Simulation summary

PtNiGeSi in #99
functional: GGA-PBEsol
formation energy: -0.42 eV/atom

ZrSnS2Se2 in #10
functional: r²SCAN+rVV10+SOC
remark: doubtful: it includes the strain energy of another functional's geometry
formation energy: -1.06 eV/atom

Ba2CaPbTi4O12 in #107
functional: SevenNet-0 (machine-learned potential)
formation energy: -2.93 eV/atom

ordered RbCd4As0.5P2.5 in #10
functional: SevenNet-l3i5 (machine-learned potential)
formation energy: -0.21 eV/atom

fluorite-type Al2Cu in Fm-3m
functional: GGA-PBEsol
formation energy: -0.19 eV/atom
experiment: Al2Cu (I4/mcm): formation enthalpy -9.75 kcal/mol (298 K)

Si7C3Ge4 in #160
functional: GGA-PBEsol
formation energy: 0.39 eV/atom

HfZrCN in #160
functional: vdW-DF
remark: doubtful: it includes the strain energy of another functional's geometry
formation energy: -1.56 eV/atom

Zr2CoNi3Si4 in #21
functional: SevenNet-l3i5 (machine-learned potential)
formation energy: -0.83 eV/atom

Ni6Al2In7 in #146
functional: GGA-PBE
formation energy: -0.22 eV/atom

ordered Sn0.5Si0.25Ge0.25O2 in #1
functional: LAK
remark: doubtful: it includes the strain energy of another functional's geometry
formation energy: -1.97 eV/atom

ordered CuAl0.5In0.5SnO4 in #12
functional: GGA-PBEsol
formation energy: -1.49 eV/atom

Be2Zn4Te2SSe3 in Cm
functional: PET-OMat-S (machine-learned potential)
formation energy: -0.58 eV/atom

MnFeNi2 in #47
functional: optB88-vdW
remark: doubtful: it includes the strain energy of another functional's geometry
formation energy: 0.00 eV/atom

Sc2TiSiO7 in #8
functional: DFT-LDA
formation energy: -3.60 eV/atom

GeBiSbTe4 in R3m, sheet, 1 layer
functional: vdW-DF-C09
remark: doubtful: it includes the strain energy of another functional's geometry
formation energy: -0.10 eV/atom

BaNaCuO2 in C2/c
functional: MACE-MPA-0 (machine-learned potential)
formation energy: -1.63 eV/atom

PbMg5Te2Se4 in Cm
functional: GGA-PBEsol
formation energy: -0.91 eV/atom

ordered W0.5Mo0.5Te2 in #31, freestanding sheet, 1L
functional: MACE-MPA-0 (machine-learned potential)
remark: doubtful: it includes the strain energy of another functional's geometry
formation energy: -0.20 eV/atom

FePtGa2 in P4/mmm
functional: DFT-LDA
remark: doubtful: it includes the strain energy of another functional's geometry
formation energy: -0.39 eV/atom

ordered In0.375Ga0.375Al0.25P in #5
functional: GGA-PBE
formation energy: -0.39 eV/atom

tetragonal CaWO4
functional: GGA-PBE
formation energy: -2.65 eV/atom
experiment: formation enthalpy -381.5 kcal/mol (298 K, hydrogen reduction equilibrium)

W2Ti2C3Si in #164
functional: rev-vdW-DF2
remark: doubtful: it includes the strain energy of another functional's geometry
formation energy: -0.52 eV/atom

Au3Bi3In2Sn in P3m1
functional: GGA-PBE
formation energy: -0.12 eV/atom

Ti3Ni3O8 in #166
functional: GGA-PBE
remark: doubtful: it includes the strain energy of another functional's geometry
formation energy: -2.01 eV/atom